reaction Al(C2H5)2(Cp)* → Al(C2H5)2* + (Cp)* on Al/Ni-terminated NiAl(110) | harmonic transition-state theory on optB88-vdW//rev-vdW-DF2 (remark: the same calculation in rev-vdW-DF2 missed its lab check on barriers; no saddle was found on the path) | log10 k<sub>fwd</sub> (s⁻¹) at 200 °C: 12.4 | log10 k<sub>fwd</sub> (s⁻¹) at 300 °C: 12.6 | log10 k<sub>fwd</sub> (s⁻¹) at 400 °C: 12.8 | log10 of the reverse rate constant in s⁻¹ at 300 °C, per site at unit coverages: 8.8 | log₁₀ of the surface reaction probability per collision from the gas phase at 300 °C: 0.0